Simulation summary

| Compound | Symmetry | System | Theory | Result |
|---|---|---|---|---|
| CaInSe2 | Fd-3m | (211) surface | r2SCAN+rVV10 | γ_surf 0.41 J m⁻² |
| Y2CrN3 | Immm | - | DFT-PBEsol | compression modulus 189 GPa |
| chalcopyrite CuAlTe2 | - | - | a thermal average over PBEsol's bands (fitted to HSE06's, with spin-orbit coupling) | HSE06 hole conductivity mass m*_cond 0.497 m_0 |
| Sn17Ge6 | I-43m | temperature: 300, bands: hse06, carriers: holes, doping: 19 | perturbation theory (r2SCAN) | ion-clamped dielectric constant passed to AMSET 16.4 |
| RbTe2O6 | P63mc | - | DFT-r2SCAN | BTE-calculated LTC along the a axis at room temperature using r2SCAN 1.45 W m⁻¹ K⁻¹; κL along b at room temperature (r2SCAN, phonon BTE) 1.45 W m⁻¹ K⁻¹; κL,c(300 K) from DFT (r2SCAN) + phonon BTE 0.67 W m⁻¹ K⁻¹; phonon MFP at 50% of cumulative κL at room temperature from the Boltzmann transport equation with r2SCAN 3.9 nm; mean κ_lat at room temperature with no phonon–isotope scattering (r2SCAN phonon BTE) 1.21 W m⁻¹ K⁻¹; 4-phonon to total scattering rate ratio for heat-carrying modes (phonon BTE, r2SCAN, 300 K) 20.9 % |
| LiCuAl4 | P4/mmm | (115) surface | DFT-r2SCAN | γ_surf 0.99 J m⁻² |
| Na3Ca4(PO4)3(TeO3) | P63 | - | r2SCAN+rVV10 | formation energy per atom -2.78 eV per atom |
| TlLaS2 | R-3m | - | r2SCANh | formation energy per atom -1.79 eV per atom |